First-principles data

Compound, Case, Method, Remark, Result
"benzene adsorbed on Mo(110), with half a layer of O in threefold hollows (2×1)", "coverage 0.89 per nm², intact", r2SCAN+rVV10, -, energy cost of deforming the surface to its adsorbed geometry 0.02 eV; E_def(adsorbate) 0.01 eV; adsorbate-surface interaction energy E_int at the adsorbed geometry -0.78 eV; dispersion component of the adsorption energy from the nonlocal correlation functional -0.47 eV
"W(CO)6 adsorbed on hydroxylated m-HfO2(-111), 2.3 terminal + 2.3 bridging OH nm⁻²", associative (non-dissociative) adsorption at 0.76 nm⁻², r2SCAN+rVV10, a bond of the surface opens, energy cost of deforming the surface to its adsorbed geometry 2.14 eV; E_def(adsorbate) 2.05 eV; adsorbate-surface interaction energy E_int at the adsorbed geometry -5.45 eV; dispersion component of the adsorption energy from the nonlocal correlation functional -0.70 eV
TiI4 adsorbed on bare NiAl(110), "coverage 1.08 per nm², intact", r2SCAN+rVV10, "at best metastable, as a reacted form is lower in r2SCAN+rVV10", energy cost of deforming the surface to its adsorbed geometry 0.26 eV; E_def(adsorbate) 2.66 eV; adsorbate-surface interaction energy E_int at the adsorbed geometry -5.08 eV; dispersion component of the adsorption energy from the nonlocal correlation functional -0.89 eV; change in zero-point energy upon adsorption 0.00 eV; ω_max of the adsorbate (harmonic) 299 1/cm
AlMe3 adsorbed on β-Si3N4(0001) with 6.0 Si-H and 6.0 NH per nm², "coverage 0.67 per nm², intact", r2SCAN+rVV10, -, energy cost of deforming the surface to its adsorbed geometry 0.24 eV; E_def(adsorbate) 0.41 eV; adsorbate-surface interaction energy E_int at the adsorbed geometry -1.64 eV; dispersion component of the adsorption energy from the nonlocal correlation functional -0.34 eV
PhSH adsorbed on bare W(110), "coverage 0.88 per nm², intact", r2SCAN+rVV10, "at best metastable, as a reacted form is lower in r2SCAN+rVV10", energy cost of deforming the surface to its adsorbed geometry 0.36 eV; E_def(adsorbate) 2.05 eV; adsorbate-surface interaction energy E_int at the adsorbed geometry -6.31 eV; dispersion component of the adsorption energy from the nonlocal correlation functional -0.89 eV
HI on the TiN(111) surface passivated by a complete layer of NH where the next N layer would be, associative (non-dissociative) adsorption at 1.08 nm⁻², r2SCAN+rVV10, "an idealized termination; at best metastable, as a reacted form is lower in r2SCAN+rVV10", energy cost of deforming the surface to its adsorbed geometry 0.05 eV; E_def(adsorbate) 0.01 eV; adsorbate-surface interaction energy E_int at the adsorbed geometry -0.42 eV; dispersion component of the adsorption energy from the nonlocal correlation functional -0.18 eV; change in zero-point energy upon adsorption 0.02 eV; ω_max of the adsorbate (harmonic) 1954 1/cm
Hf(MeCp)2Me(OMe) adsorbed on α-cristobalite SiO2(101) with 2.4 OSiMe3 and 2.4 OH per nm², associative (non-dissociative) adsorption at 0.61 nm⁻², r2SCAN+rVV10, one of several forms of this termination, energy cost of deforming the surface to its adsorbed geometry 0.06 eV; E_def(adsorbate) 0.07 eV; adsorbate-surface interaction energy E_int at the adsorbed geometry -0.87 eV; dispersion component of the adsorption energy from the nonlocal correlation functional -0.69 eV
"AlMe2Cl adsorbed on bare cubic TaN(100), distorted", associative (non-dissociative) adsorption at 0.65 nm⁻², r2SCAN+rVV10, "the thin slab distorts; the surface is metastable, as it has a lower form", energy cost of deforming the surface to its adsorbed geometry 0.40 eV; E_def(adsorbate) 0.94 eV; adsorbate-surface interaction energy E_int at the adsorbed geometry -4.14 eV; dispersion component of the adsorption energy from the nonlocal correlation functional -0.47 eV
Ti(OiPr)4 adsorbed on bare Cu(111), associative (non-dissociative) adsorption at 0.67 nm⁻², r2SCAN+rVV10, -, energy cost of deforming the surface to its adsorbed geometry 0.13 eV; E_def(adsorbate) 0.19 eV; adsorbate-surface interaction energy E_int at the adsorbed geometry -2.18 eV; dispersion component of the adsorption energy from the nonlocal correlation functional -1.13 eV
"HCOOH adsorbed on fluorinated α-Al2O3(0001), with 15.3 bridging F per nm²", "coverage 0.73 per nm², intact", r2SCAN+rVV10, -, energy cost of deforming the surface to its adsorbed geometry 0.02 eV; E_def(adsorbate) 0.00 eV; adsorbate-surface interaction energy E_int at the adsorbed geometry -0.30 eV; dispersion component of the adsorption energy from the nonlocal correlation functional -0.14 eV; change in zero-point energy upon adsorption 0.02 eV; ω_max of the adsorbate (harmonic) 3693 1/cm
"SiH3(NMe2) adsorbed on fluorinated monoclinic ZrO2(-111), with 18.0 F per nm²", associative (non-dissociative) adsorption at 0.75 nm⁻², r2SCAN+rVV10, "the surface is metastable, as it has a lower form; a bond of the surface opens", energy cost of deforming the surface to its adsorbed geometry 1.02 eV; E_def(adsorbate) 0.37 eV; adsorbate-surface interaction energy E_int at the adsorbed geometry -2.19 eV; dispersion component of the adsorption energy from the nonlocal correlation functional -0.44 eV
"NH3 adsorbed on GaN(10-10), with one OH on each top Ga and one H on each top N", "coverage 1.01 per nm², intact", r2SCAN+rVV10, -, energy cost of deforming the surface to its adsorbed geometry 0.15 eV; E_def(adsorbate) 0.00 eV; adsorbate-surface interaction energy E_int at the adsorbed geometry -0.69 eV; dispersion component of the adsorption energy from the nonlocal correlation functional -0.11 eV; change in zero-point energy upon adsorption 0.08 eV; ω_max of the adsorbate (harmonic) 3575 1/cm
CO2 on the Si0.5Ge0.5(100) surface bearing OH on Si and H on Ge of every dimer in the alternate-side configuration, associative (non-dissociative) adsorption at 0.82 nm⁻², r2SCAN+rVV10, "one random arrangement of the alloy; at best metastable, as a reacted form is lower in r2SCAN+rVV10", energy cost of deforming the surface to its adsorbed geometry 0.02 eV; E_def(adsorbate) 0.00 eV; adsorbate-surface interaction energy E_int at the adsorbed geometry -0.37 eV; dispersion component of the adsorption energy from the nonlocal correlation functional -0.13 eV; change in zero-point energy upon adsorption 0.02 eV; ω_max of the adsorbate (harmonic) 2407 1/cm
N2 on a free-standing graphene monolayer, associative (non-dissociative) adsorption at 0.77 nm⁻², r2SCAN+rVV10, -, energy cost of deforming the surface to its adsorbed geometry 0.00 eV; E_def(adsorbate) 0.00 eV; adsorbate-surface interaction energy E_int at the adsorbed geometry -0.12 eV; dispersion component of the adsorption energy from the nonlocal correlation functional -0.08 eV; change in zero-point energy upon adsorption 0.01 eV; ω_max of the adsorbate (harmonic) 2422 1/cm
"W(CO)6 bound to hydroxylated bixbyite-phase Y2O3(111), areal density of bridging OH 3.1/nm²", associative (non-dissociative) adsorption at 0.52 nm⁻², r2SCAN+rVV10, -, energy cost of deforming the surface to its adsorbed geometry 1.22 eV; E_def(adsorbate) 1.88 eV; adsorbate-surface interaction energy E_int at the adsorbed geometry -4.73 eV; dispersion component of the adsorption energy from the nonlocal correlation functional -0.52 eV
CoCp(CO)2 adsorbed on bare Cu2O(111), associative (non-dissociative) adsorption at 0.81 nm⁻², r2SCAN+rVV10, "the surface is metastable, as it has a lower form; a bond of the surface opens", energy cost of deforming the surface to its adsorbed geometry 3.01 eV; E_def(adsorbate) 2.43 eV; adsorbate-surface interaction energy E_int at the adsorbed geometry -7.28 eV; dispersion component of the adsorption energy from the nonlocal correlation functional -0.67 eV
"SiHMe3 adsorbed on Ir(111), with a quarter layer of O in fcc hollows (2×2)", associative (non-dissociative) adsorption at 0.98 nm⁻², r2SCAN+rVV10, "at best metastable, as a reacted form is lower in r2SCAN+rVV10", energy cost of deforming the surface to its adsorbed geometry 0.08 eV; E_def(adsorbate) 0.32 eV; adsorbate-surface interaction energy E_int at the adsorbed geometry -1.88 eV; dispersion component of the adsorption energy from the nonlocal correlation functional -0.52 eV
NH3 adsorbed on the bare (111) facet of Au, associative (non-dissociative) adsorption at 0.86 nm⁻², r2SCAN+rVV10, the real surface's reconstruction is left out, energy cost of deforming the surface to its adsorbed geometry 0.03 eV; E_def(adsorbate) 0.01 eV; adsorbate-surface interaction energy E_int at the adsorbed geometry -0.71 eV; dispersion component of the adsorption energy from the nonlocal correlation functional -0.18 eV; change in zero-point energy upon adsorption 0.08 eV; ω_max of the adsorbate (harmonic) 3590 1/cm
GeH4 adsorbed on bare AlN(10-10), "coverage 1.08 per nm², intact", r2SCAN+rVV10, "at best metastable, as a reacted form is lower in r2SCAN+rVV10", energy cost of deforming the surface to its adsorbed geometry 0.05 eV; E_def(adsorbate) 0.07 eV; adsorbate-surface interaction energy E_int at the adsorbed geometry -0.69 eV; dispersion component of the adsorption energy from the nonlocal correlation functional -0.18 eV; change in zero-point energy upon adsorption 0.04 eV; ω_max of the adsorbate (harmonic) 2221 1/cm
CO2 on 1 ML H-capped Si(111) (one H atop each top Si), associative (non-dissociative) adsorption at 0.87 nm⁻², r2SCAN+rVV10, -, energy cost of deforming the surface to its adsorbed geometry 0.00 eV; E_def(adsorbate) 0.00 eV; adsorbate-surface interaction energy E_int at the adsorbed geometry -0.14 eV; dispersion component of the adsorption energy from the nonlocal correlation functional -0.10 eV; change in zero-point energy upon adsorption 0.01 eV; ω_max of the adsorbate (harmonic) 2406 1/cm
Pt(MeCp)Me3 adsorbed on bare Ru(0001), associative (non-dissociative) adsorption at 0.99 nm⁻², r2SCAN+rVV10, "partly dissociated, with a bond stretched by over 18%; at best metastable, as a reacted form is lower in r2SCAN+rVV10", energy cost of deforming the surface to its adsorbed geometry 0.37 eV; E_def(adsorbate) 4.10 eV; adsorbate-surface interaction energy E_int at the adsorbed geometry -6.30 eV; dispersion component of the adsorption energy from the nonlocal correlation functional -1.21 eV
"MoF6 adsorbed at the hydroxylated (001) surface of anatase TiO2, with a terminal OH density of 4.7 nm⁻²", associative (non-dissociative) adsorption at 0.78 nm⁻², r2SCAN+rVV10, "the real surface's reconstruction is left out; at best metastable, as a reacted form is lower in r2SCAN+rVV10", energy cost of deforming the surface to its adsorbed geometry 2.07 eV; E_def(adsorbate) 2.79 eV; adsorbate-surface interaction energy E_int at the adsorbed geometry -6.18 eV; dispersion component of the adsorption energy from the nonlocal correlation functional -0.47 eV
PH3 adsorbed on the bare (0001) facet of Co, associative (non-dissociative) adsorption at 1.19 nm⁻², r2SCAN+rVV10, "at best metastable, as a reacted form is lower in r2SCAN+rVV10", energy cost of deforming the surface to its adsorbed geometry 0.11 eV; E_def(adsorbate) 0.37 eV; adsorbate-surface interaction energy E_int at the adsorbed geometry -2.08 eV; dispersion component of the adsorption energy from the nonlocal correlation functional -0.26 eV; change in zero-point energy upon adsorption 0.03 eV; ω_max of the adsorbate (harmonic) 2356 1/cm
"1,3-dimethylimidazol-2-ylidene adsorbed on bare α-MoO3(010)", "coverage 0.77 per nm², intact", r2SCAN+rVV10, -, energy cost of deforming the surface to its adsorbed geometry 2.74 eV; E_def(adsorbate) 0.22 eV; adsorbate-surface interaction energy E_int at the adsorbed geometry -5.67 eV; dispersion component of the adsorption energy from the nonlocal correlation functional -0.40 eV
AlMe2(OiPr) adsorbed on bare MgO(100), "coverage 0.71 per nm², intact", r2SCAN+rVV10, -, energy cost of deforming the surface to its adsorbed geometry 0.55 eV; E_def(adsorbate) 0.81 eV; adsorbate-surface interaction energy E_int at the adsorbed geometry -4.05 eV; dispersion component of the adsorption energy from the nonlocal correlation functional -0.50 eV
adsorbed HfCl4 on clean RuO2(110), associative (non-dissociative) adsorption at 0.85 nm⁻², r2SCAN+rVV10, "partly dissociated, with a bond stretched by over 18%; the slab's magnetism is unchecked; the slab's magnetism is probably much exaggerated", energy cost of deforming the surface to its adsorbed geometry 0.96 eV; E_def(adsorbate) 3.96 eV; adsorbate-surface interaction energy E_int at the adsorbed geometry -8.23 eV; dispersion component of the adsorption energy from the nonlocal correlation functional -0.72 eV; change in zero-point energy upon adsorption 0.03 eV; ω_max of the adsorbate (harmonic) 362 1/cm
AlMe3 adsorbed on bare NiO(100), associative (non-dissociative) adsorption at 0.73 nm⁻², r2SCAN+rVV10, no Hubbard U, energy cost of deforming the surface to its adsorbed geometry 0.27 eV; E_def(adsorbate) 0.79 eV; adsorbate-surface interaction energy E_int at the adsorbed geometry -3.43 eV; dispersion component of the adsorption energy from the nonlocal correlation functional -0.50 eV
WOCl4 on freestanding 1L-MoS2, associative (non-dissociative) adsorption at 0.72 nm⁻², r2SCAN+rVV10, -, energy cost of deforming the surface to its adsorbed geometry 0.00 eV; E_def(adsorbate) 0.00 eV; adsorbate-surface interaction energy E_int at the adsorbed geometry -0.53 eV; dispersion component of the adsorption energy from the nonlocal correlation functional -0.41 eV; change in zero-point energy upon adsorption 0.01 eV; ω_max of the adsorbate (harmonic) 1060 1/cm
"MoCl5 adsorbed on hydroxylated rutile SnO2(110), with 4.7 terminal OH and 4.7 bridging OH per nm²", associative (non-dissociative) adsorption at 0.78 nm⁻², r2SCAN+rVV10, -, energy cost of deforming the surface to its adsorbed geometry 0.91 eV; E_def(adsorbate) 0.69 eV; adsorbate-surface interaction energy E_int at the adsorbed geometry -2.87 eV; dispersion component of the adsorption energy from the nonlocal correlation functional -0.53 eV; change in zero-point energy upon adsorption 0.02 eV; ω_max of the adsorbate (harmonic) 400 1/cm
dicobalt hexacarbonyl tert-butylacetylene adsorbed on a free monolayer of h-BN, associative (non-dissociative) adsorption at 0.74 nm⁻², r2SCAN+rVV10, -, energy cost of deforming the surface to its adsorbed geometry 0.02 eV; E_def(adsorbate) 0.01 eV; adsorbate-surface interaction energy E_int at the adsorbed geometry -0.73 eV; dispersion component of the adsorption energy from the nonlocal correlation functional -0.55 eV
H2S adsorbed on the bare (111) facet of Pt, associative (non-dissociative) adsorption at 0.94 nm⁻², r2SCAN+rVV10, -, energy cost of deforming the surface to its adsorbed geometry 0.08 eV; E_def(adsorbate) 0.01 eV; adsorbate-surface interaction energy E_int at the adsorbed geometry -1.31 eV; dispersion component of the adsorption energy from the nonlocal correlation functional -0.24 eV; change in zero-point energy upon adsorption 0.08 eV; ω_max of the adsorbate (harmonic) 2567 1/cm